Computed values

1. Ta(110) surface carrying 6.5 adsorbed oxygen atoms per nm², with no termination before adsorption, surface area of 0.92 nm² per cell: rev-vdW-DF2//r²SCAN+rVV10 (remark: r2SCAN+rVV10 missed its lab check on level shifts) work function 4.64 eV, change in work function from the unmodified surface -0.29 eV
2. TiN/o-Hf₀.₅Zr₀.₅O₂/TiN stack in short circuit ((001)-oriented Pca2_1 film, Ti-terminated (111) electrodes), 8 cation planes thick, ordered alloy, rock-salt TiN strained to fit the film, abrupt single-domain model, polarization counted from cubic fluorite, with V in place of all the outermost cations and 1/2 O added for each outermost cation at its top interface, polarized toward the top interface, planes counted from the interface that the polarization points away from: r²SCAN+rVV10 (remark: not checked against measurements) density of states at the Fermi level in cation plane 1 0.18 per eV per cation, density of states at the Fermi level in cation plane 2 0.0078 per eV per cation, density of states at the Fermi level in cation plane 3 0.00078 per eV per cation, density of states at the Fermi level in cation plane 4 8.2e-05 per eV per cation, density of states at the Fermi level in cation plane 5 0.00017 per eV per cation, density of states at the Fermi level in cation plane 6 0.0027 per eV per cation